OsPt4Ni3 (space group I4/mmm) was studied in r2SCAN meta-GGA, where its density equals 17.62 g/cm³, its avg. NN distance r_NN equals 2.639 Å, its length of lattice vector a equals 3.811 Å, its c-axis lattice parameter equals 14.88 Å and its avg. NN distance at the Os site (12 neighbors) equals 2.685 Å.